{"formula": "non-crystalline InGaZnO4", "case": "O atom (neighbours Ga at 1.86 Å (which has 4 O), Zn at 1.95 Å (4 O), In at 2.13 Å (6 O); 1.99 Å from the defect) at an O vacancy (charge +2; the missing O was bonded to 2 Ga and 1 Zn; nearest metals Ga at 2.1 Å, Zn at 2.2 Å, Ga at 2.6 Å, Zn at 3.0 Å and In at 3.2 Å)", "xc": "r2SCAN", "remark": "not checked against measurements; a learned potential made the glass; without the cell's charged background, about 0.2 eV higher per unit of positive charge; with the core hole its sign may differ", "initial-state O 1s binding-energy shift (relative to its element's mean in the defect-free film) [eV]": 0.14, "initial-state O 1s binding-energy shift (relative to the same atom without the defect) [eV]": 0.81}